Computed values

DFT-LDA run on wurtzite copper(I) chloride finished: calculated minimum direct band gap = 0.524 eV; vs expt.: CuCl (F-43m): band gap 3.4 eV (direct)